With ωB97X-D3(BJ), we obtain for a gas-phase ligand-exchange intermediate (reactants Rh(CH2CHCH2)3 + BH3, products RhH(CH2CHCH2)2 + BH2CH2CHCH2) (on the singlet surface, new bonds made with the old ones still present) a relative entropy at 298 K and 1 bar (vs. separated reactants) of -158.3 J/(mol K), a Rh–B bond length (additional bond between the reactants) of 2.70 angstrom, a MBO of the extra Rh–B bond between the two reactants of 0.14 and a Hirshfeld charge of the first reactant fragment of 0.33 e.

With ωB97X-D3(BJ), we obtain for the reactant complex of the gas-phase oxidative addition Ir(MeCp) + HCl → IrH(MeCp)Cl (on the triplet surface) a relative entropy at 298 K and 1 bar (vs. separated reactants) of -133.3 J/(mol K), a Hirshfeld charge of the first reactant fragment of -0.21 e and an α minus β electron population on the first reactant's atoms of 1.92.

Calculations on the gas-phase MoO2F2···AlH3 adduct formed prior to ligand exchange to MoH(O)2F and AlH2F (singlet spin state) with ωB97X-D3(BJ) yield a relative entropy at 298 K and 1 bar (vs. separated reactants) of -145.7 J/(mol K), a Mo–Al bond length (additional bond between the reactants) of 2.81 angstrom, a MBO of the extra Mo–Al bond between the two reactants of 0.26, an O–Al bond length (additional bond between the reactants) of 1.82 angstrom, a MBO of the extra O–Al bond between the two reactants of 0.71 and a Hirshfeld charge of the first reactant fragment of -0.05 e.

Calculations on the product complex of the gas-phase ligand exchange ScCp3 + Al(CH3)3 → Sc(CH3)Cp2 + Al(CH3)2Cp (singlet spin state) with ωB97X-D3(BJ) yield a relative entropy at 298 K and 1 bar (vs. separated reactants) of -193.9 J/(mol K), a Sc–Al bond length (additional bond between the reactants) of 2.84 angstrom, a MBO of the extra Sc–Al bond between the two reactants of 0.19, a Sc–C bond length (additional bond between the reactants) of 2.45 angstrom, a MBO of the extra Sc–C bond between the two reactants of 0.52 and a Sc–H bond length (additional bond between the reactants) of 2.23 angstrom.